DFT results

C dangling bond (backed by three Si, a C adatom on the hollow site) near the interface of SiO2 on the polar faces of 4H-SiC (model 4), 0.5 Å into the amorphous SiO2 from interface 1, the Si face, (0001), of 4H-SiC against SiO2, total charge 0, reaction: C• + H2 → C-H + H; HISS (remark: one path at one site in one model; the released atom ends up bonded, not free; the same calculation in HSE06 missed its lab check); relative energy of the initial state (zero: separated neutral dangling bond and H2 gas molecule): 0.08 eV; transition-state energy relative to the isolated neutral dangling bond and gas-phase H2: 0.59 eV; ΔE_FS vs. DB⁰ + H2(g): -2.46 eV; reaction energy from isolated reactants to isolated products: -0.16 eV
4H-SiC (P63mc), interstitial N next to interstitial N, 4H polytype, charge +1, spin 1/2, about C1 symmetry, nucleus: Si with 4 C at 1.85 to 1.90 Å, 2.77 Å from the atom with the most spin; r2SCAN on HSE06 geometries (remark: this charge is never the stable one; the isotropic part lacks core polarization); ²⁹Si Fermi contact term: -105 MHz; A_dip(²⁹Si) (A∥ = A_iso + 2A_dip): -13.7 MHz
a-InGaZnO4 cooled at a rate of 270 × 10¹² K/s, O atom (bonded to 3 In and 1 Zn; 3.08 Å from the defect) at an O vacancy holding one H (charge +1; as H on metal; the missing O was bonded to 1 In and 2 Zn; nearest metals Zn at 1.8 Å, In at 2.2 Å, Zn at 2.3 Å, In at 2.8 Å and Ga at 3.1 Å); r²SCAN (remark: such values missed their lab check; a learned potential made the glass; includes a lasting rearrangement of the glass; the sign means little, as η is near 1); ¹⁷O quadrupolar coupling constant C_Q: -1.97 MHz; quadrupole asymmetry parameter η: 0.90
the gas-phase reaction Sr(OMe)2 → Sr(OMe) + OMe; a collision-limit estimate on ωB97M-V//PBE0-D3(BJ) (remark: not checked against measurements); log10(k∞,max/s⁻¹) at 200 °C: -25.2; log10(k∞,max/s⁻¹) at 300 °C: -17.9; log10(k∞,max/s⁻¹) at 400 °C: -12.7
a free-standing (111) film of 5 cation layers cut from polar orthorhombic (Pca21) Hf0.5Zr0.5O2, polar axis c, Hf and Zr in alternate planes, 1×2 cell, with 1 × (OH⁻ added on the positive face and H⁺ added on the negative face) per 91 Å² cell; r2SCAN+rVV10 (remark: not checked against measurements); cation layer 1–2 spacing (numbering from the +P face): 2.963 Å; cation layer 2–3 spacing (numbering from the +P face): 2.952 Å; cation layer 3–4 spacing (numbering from the +P face): 2.955 Å; cation layer 4–5 spacing (numbering from the +P face): 2.943 Å
a-GaZnO (Ga:Zn = 2:1), Zn atom (neighbours O at 1.93, 1.99 and 2.09 Å; H at 1.72 Å; nearest metal Zn at 2.71 Å; 1.72 Å from the defect) at interstitial H (charge -1; as H on metal; nearest metals Zn at 1.7 Å, Zn at 1.8 Å, Zn at 1.9 Å, Ga at 3.1 Å and Ga at 3.5 Å); HSE06 ΔSCF on r2SCAN geometries (remark: not checked against measurements; a learned potential made the glass; usually not the lowest form at this charge; includes a lasting rearrangement of the glass; without the cell's charged background, about 0.2 eV higher per unit of positive charge); Zn 2p core-level shift (CLS) from the mean Zn binding energy in the pristine film: 0.07 eV
reaction Sc(MeCp)3(g) + 3/2 [AlCl3]2(g) + 3 H2(g) → Al3Sc(s) + 3 cyclo[C(CH2)CHCHCHCH](g) + 9 HCl(g); r2SCAN+rVV10//rev-vdW-DF2 (remark: this method missed its lab check, putting depositions too far uphill); ΔE_rxn (electronic): 17.63 eV; ΔG_rxn (200 °C, each gas at 1 bar): 12.53 eV; ΔG_rxn (300 °C, each gas at 1 bar): 11.58 eV; ΔG_rxn (400 °C, each gas at 1 bar): 10.64 eV
O vacancy with added NH near the interface of HfO2/SiO2 on Si0.75Ge0.25(001) strained to Si, in amorphous SiO2 on top of Si0.75Ge0.25(001), 0.1 Å away from their boundary, interface 1; HSE (remark: one site in one model; not checked against measurements); energy released on binding a free NH radical (positive if bound), charge 0 throughout: 5.30 eV; binding energy (positive if bound) relative to a free NH radical (Fermi level at the VBM of Si0.75Ge0.25): 5.30 eV; binding energy (positive if bound) relative to a free NH radical (Fermi level at mid-gap of Si0.75Ge0.25): 5.30 eV; binding energy (positive if bound) relative to a free NH radical (Fermi level at the CBM of Si0.75Ge0.25): 5.30 eV
substrate-free ZrO2 film 6 cation layers thick, cut parallel to the (101) plane of the tetragonal P42/nmc crystal, indexed on a 3.6 × 3.6 × 5.2 Å cell, bare, doped with 1 Ti for Zr per 45 Å² cell, dopants in the middle layers; one-shot HSE06 on r2SCAN+rVV10 orbitals and geometries (remark: not checked against measurements; the k-mesh can miss a band edge); ionization potential (IP) at the face with the higher vacuum level: 7.88 eV; ionization energy of the surface with the lower vacuum level: 7.86 eV; electron affinity E_ea of the termination with the higher vacuum energy: 2.64 eV; E_EA on the low-vacuum-level side of the slab: 2.61 eV; calculated band gap E_g (counting any surface states): 5.24 eV
a shorted capacitor of tetragonal (P4mm) KNbO3 (001) between Ru-ended RuAl(001) electrodes, 17 cation planes thick, ending in KO, CsCl-type RuAl strained to fit the film, abrupt single-domain model; RPBE on r2SCAN+rVV10 geometries (remark: not checked against measurements; the electrode is strained by up to 5.8%; sensitive to the k-mesh; carriers spilled into the film in r2SCAN+rVV10, so barriers and fields reflect a pinned band edge, not the interface); out-of-plane electric field in the film (negative when opposite to the polarization): -1.2 MV/cm
reaction in water of the HF2⁻ anion with the silicon nitride model compound Si(NHSiH3)(NH2)2-NH2 to break the Si–N bond, associative pathway, 3 additional explicit waters, etchant concentration 1 mol/L; PBE0-D3(BJ)/SMD//B3LYP-D4 (remark: this method missed its lab check); G_rel of the reactant complex (RC) at 25 °C, with the infinitely separated reactants set to zero: 11.9 kJ mol⁻¹; ΔG of TS1 for Si-F bond formation at 25 °C with respect to the separate reactants: 33.9 kJ mol⁻¹; Gibbs free energy change for forming the intermediate adduct from the separated reactants at 25 °C: -22.6 kJ mol⁻¹; Gibbs energy of the Si–N cleavage transition state (TS2) at 25 °C measured from the reactants at infinite separation: -9.0 kJ mol⁻¹; Gibbs free energy of the product complex relative to the separated reactants at 25 °C: -31.4 kJ mol⁻¹
clean GaN(10-10) surface, etch step *NH2 + *NH → *N + NH3(g) (NH3 forming from NH2 and a neighbouring NH; once the site has reacted with 3 HCl), 0.99 nm² slab model; rev-vdW-DF2//r2SCAN+rVV10 (remark: not checked against measurements; a better way to the gas may need less); E_des of the gaseous product: 1.32 eV
a-InZnO (In:Zn = 1:2), In atom (neighbours O at 2.08, 2.08, 2.13, 2.13 and 2.18 Å; nearest metal Zn at 2.98 Å; 3.24 Å from the defect) at interstitial H (charge 0; as H on metal; nearest metals Zn at 1.8 Å, Zn at 1.8 Å, Zn at 1.9 Å, Zn at 2.8 Å and In at 3.2 Å); LAK on r2SCAN geometries (remark: a learned potential made the glass; this form is never the stable one in HSE06); s-orbital spin population in the atom's PAW sphere: -0.001 electrons; p spin population ρ_p inside the atom's PAW sphere: -0.002 electrons; n_d↑ − n_d↓ in the atom's PAW sphere: 0.001 electrons
an isolated pair of neutral Y and Ba atoms, lowest electronic state found, relative to the separate atoms; scalar-relativistic LDA (remark: not checked against measurements); interaction energy at a separation of 2.4 Å: 0.179 eV; interaction energy at a separation of 2.6 Å: -0.601 eV; interaction energy at a separation of 2.8 Å: -0.945 eV
gas-phase reaction NbCl4(NHMe) → NbCl4 + NHMe; a collision-limit estimate on ωB97M(2)//PBE0-D3(BJ) (remark: not checked against measurements); log10(k∞,max/s⁻¹) at 200 °C: -10.5; log10(k∞,max/s⁻¹) at 300 °C: -5.4; log10(k∞,max/s⁻¹) at 400 °C: -1.8
cubic Cu (No. 225), cleavage fracture on a (111) plane decorated with Te_Cu substitutional defects, Te areal density 4.52 nm⁻², i.e. 1 per 4 in-plane primitive cells, uncharged cell, interlayer spacing 2.06 Å at the cut; RPBE on rescaled r2SCAN geometries (remark: not checked against measurements); change in rigid work of separation per Te atom relative to the pure crystal: -1.53 eV; σ_max of the rigid traction–separation curve (estimated at the r²SCAN peak position): 10.4 GPa; peak traction change Δσ_max/σ_max,0 relative to the pure crystal (estimated at the r²SCAN peak opening): -40.1 %